Simulation summary

formula & space group & system & functional & remark & ⁶⁹Ga quadrupole coupling constant [MHz] & Voronoi spin population of the atom [electrons] \\
\hline
beta-Ga$_{2}$O$_{3}$ & - & Ga vacancy (V$_{\mathrm{Ga}}$), charge +1, spin 1, on the Ga site with 4 O at a mean 1.84 Å, about C1 symmetry, nucleus: Ga with 6 O at 1.91 to 2.17 Å, 4.48 Å from the atom with the most spin & r2SCAN on HSE06 geometries & a lower, rearranged state exists; the state is in doubt & 24.0 & -0.001 \\
wurtzite GaN & - & F at an interstitial site (F$_{\mathrm{i}}$), charge 0, spin 1/2, about Cs symmetry, nucleus: Ga with 4 N at 1.88 to 1.95 Å, 1.88 Å from the atom with the most spin & PBEsol on HSE06 geometries & this charge is never the stable one & 18.0 & 0.001 \\
InGaZnO$_{4}$ & No. 10 & Os replacing Ga (Os$_{\mathrm{Ga}}$), Ga and Zn ordered in rows, charge +2, spin 1/2, about Cs symmetry, nucleus: Ga with 4 O at 1.87 to 1.93 Å, 3.19 Å from the atom with the most spin & DD-PBE0 on HSE06 geometries & - & 11.3 & -0.001 \\